Calculated properties

| Compound | System | Theory | Remark | Result |
|---|---|---|---|---|
| chlorine-on-oxygen substitutional defect in InGaZnO4 (amorphous, 3 K/ps cooling) | charge +1, as a chloride ion, with Cl bonded to Zn at 2.40 Å, In at 2.55 Å, Zn at 2.85 Å | DFT-r2SCAN | a learned potential made the glass | highest harmonic frequency from a partial Hessian of the defect atoms only 272 cm⁻¹; q_Bader of that Cl -0.66 e |
| F_i defect in amorphous In-Ga oxide, cation ratio In:Ga = 1:1 | charge -1, as a fluoride ion, with F bonded to In at 2.14 Å | DFT-r2SCAN | a learned potential made the glass | highest harmonic frequency from a partial Hessian of the defect atoms only 345 cm⁻¹; q_Bader of that F -0.82 e |
| substitutional F at the O site in a-InGaZnO with In:Ga:Zn = 3:2:1 | q = +1, Ga–F–Ga bridging fluoride, bond lengths 1.94 and 1.99 Å | DFT-r2SCAN | a learned potential made the glass | highest harmonic frequency from a partial Hessian of the defect atoms only 388 cm⁻¹; q_Bader of that F -0.79 e |
| F_i defect in amorphous In-Ga oxide, cation ratio In:Ga = 1:2 | fluoride-type F with nearest neighbors Ga and In at 2.00 and 2.17 Å, defect in the -1 state | DFT-r2SCAN | a learned potential made the glass | highest harmonic frequency from a partial Hessian of the defect atoms only 391 cm⁻¹; q_Bader of that F -0.80 e |
| single water molecule incorporated molecularly or as two hydroxyl groups in amorphous indium gallium zinc oxide (In:Ga:Zn = 2:1:3) | charge 0, as two hydroxyls, with O bonded to Zn at 2.16 Å, In at 2.19 Å, Zn at 2.29 Å, and O bonded to Zn at 2.02 Å, Zn at 2.16 Å, In at 2.16 Å | DFT-r2SCAN | a learned potential made the glass | highest harmonic frequency from a partial Hessian of the defect atoms only 3473 cm⁻¹; mean atoms-in-molecules (AIM) charge of that oxygen -1.27 e |
| substitutional F at the O site in a-InGaZnO with In:Ga:Zn = 2:2:1 | charge -1, as a fluoride ion, with two electrons trapped near it, with F bonded to In at 2.08 Å, Ga at 2.13 Å, In at 2.22 Å | DFT-r2SCAN | a learned potential made the glass | highest harmonic frequency from a partial Hessian of the defect atoms only 480 cm⁻¹; q_Bader of that F -0.79 e |
| one N atom replacing one O atom in amorphous Ga-Zn oxide (Ga:Zn atomic ratio 2:1) | charge -1, as a nitride ion, with N bonded to Ga at 1.86 Å, Ga at 1.88 Å, Zn at 2.02 Å, Ga at 2.15 Å | DFT-r2SCAN | a learned potential made the glass | highest harmonic frequency from a partial Hessian of the defect atoms only 784 cm⁻¹; q_Bader of that N -1.62 e |
| oxygen interstitial (O_i) in a-In-Ga-Zn-O with In:Ga:Zn = 1:4:1 | charge -2, as an oxide ion, with O bonded to Ga at 1.91 Å, Ga at 1.91 Å, Zn at 2.05 Å, Ga at 2.06 Å | DFT-r2SCAN | a learned potential made the glass | highest harmonic frequency from a partial Hessian of the defect atoms only 649 cm⁻¹; q_Bader of that O -1.34 e |